MS2 gives a 2D sheet of Ga₃InSe₄ in Cm (1L) (remark: doubtful) an electron affinity χ of 3.9 eV.

PBEsol predicts that a neutral Cu vacancy in Cu2GaAlO4 in P-3m1 (32-atom cell, from the pure elements) has a formation enthalpy of 1.2 eV.